Computed values

When Mn3Cr8Si5 in Pm-3m is calculated with LDA (remark: doubtful: it includes the strain energy of another functional's geometry), the enthalpy of formation is -0.1 eV/atom.
We ran HSE06 on Al2Ni2PtRu in P4mm (remark: doubtful: it includes the strain energy of another functional's geometry) and found that its enthalpy of formation is -0.5 eV/atom.
We ran LDA on RbSiH3 in P21/m (remark: doubtful: it includes the strain energy of another functional's geometry) and found that its enthalpy of formation is -0.2 eV/atom.
When a sheet of Hf2S3Te in C2/m (1 layer) is calculated with r²SCAN-L (remark: doubtful: it includes the strain energy of another functional's geometry), the enthalpy of formation is -1.5 eV/atom.